Calculated properties

Calculations on Cu at the Σ7 (321)[-111] symmetric tilt grain boundary in bcc Mo (1.08 solute atoms per nm²) with r2SCAN (remark: this method missed its lab check) yield a lowest segregation energy E_seg,min with respect to the most stable solute site in bulk Mo (negative if bound) of -1.02 eV.